| Crystal | Symmetry | System | Method | Remark | Surface energy σ [J/m^2] |
|---|---|---|---|---|---|
| (11-20)-oriented MgSiO3 surface | R3c, no. 161 | 9.8 Å film | DFT (LDA) | doubtful: it includes the strain energy of another functional's geometry | 1.66 |
| SrPbHf2O6 | I-42m | (100) surface, 5.7 Å film | DFT (PBEsol) | - | 1.06 |
| InAlAsSb | P3m1 | (11-20) surface, 8.7 Å film | DFT (PBEsol) | - | 0.51 |
| (11-20)-oriented SiC2 surface | P-3m1, no. 164 | 8.7 Å film | MEAM (force field) | - | 2.43 |